Calculated properties

aqueous-phase [Ni(CH2N5)2(OH)(H2O)3]−, octahedral, triplet, ligand bound by 2 ring N; ligand, in any protonation state: 5-aminotetrazolate; ωB97M-V/SMD//B3LYP-D4 with no outer waters (remark: a species may have a lower form); Wiberg bond order from Ni to the ligand's ring N 0.23; Wiberg bond order from Ni to hydroxide 0.23; lowest Wiberg bond order from Ni to water 0.11; highest Wiberg bond order from Ni to water 0.15